Computed values

GGA-PBE run on BaSrTiSnO₆ in Pmmm finished: mean electron effective mass = 0.39 m_e
PET-OMAD-S (machine-learned potential) run on Cu₃Se₂ in Cm, Te_Se, 1 out of 12 finished: substitution energy = 0.4 eV
optB88-vdW run on In₂AlAs₃ in I-4m2, (100) slab, 6.3 Å thick (remark: doubtful: it includes the strain energy of another functional's geometry) finished: surface energy = 0.7 J/m2
optB88-vdW run on Ag2CuSn in Pm finished: density of states within about 0.2 eV of the Fermi level = 0.269 states/eV per atom
GGA-PBEsol run on CdHg₄Te₅ in R3m, (11-20) slab, 4.6 Å thick finished: mean distance to the nearest neighbour = 2.749 Å, distance between the film's outermost nuclei = 2.840 Å, shortest distance between two atoms = 2.747 Å
r²SCAN run on ScGaGeSiO₇ in P1, Sn_Ge, 1 out of 4 finished: lattice constant a = 4.832 Å, lattice constant b = 5.195 Å, lattice constant c = 5.359 Å, mean distance from the doped site to its 4 nearest neighbours = 1.985 Å, change in volume per atom = 2.350 %
r²SCAN run on InGaAl4Sb6 in P3m1, neutral Al-on-Sb antisite (site 4 of 6), 36-atom cell, from the pure elements (remark: doubtful: it includes the strain energy of another functional's geometry) finished: formation energy = 2.0 eV
GGA-PBE run on LaAl2Pb2 in P-3m1 finished: density of states within about 0.2 eV of the Fermi level = 0.476 states/eV per atom, shear modulus (Hill average) = 23.65 GPa, Young's modulus (Hill average) = 60.29 GPa, elastic constant C11 = 75.90 GPa, elastic constant C12 = 31.80 GPa, elastic constant C13 = 30.93 GPa
GGA-PBEsol run on In2Ga4Se3Te2S, sheet finished: mean in-plane Young's modulus of the sheet = 59.76 N/m
HSE run on 2H-MoS2 in P63/mmc, under +2% of biaxial strain in the (0001) plane finished: calculated widest gap near the Fermi level = 1.163 eV, calculated gap between filled and empty levels = 1.163 eV
LDA run on InAl₂As₃ in I-4m2, (100) slab, 8.2 Å thick finished: mean distance to the nearest neighbour = 2.459 Å, distance between the film's outermost nuclei = 6.703 Å, shortest distance between two atoms = 2.412 Å
PBE0@PBE run on InGaSe2 in R3m, sheet, 1 layer (remark: doubtful) finished: ionization energy = 6.6 eV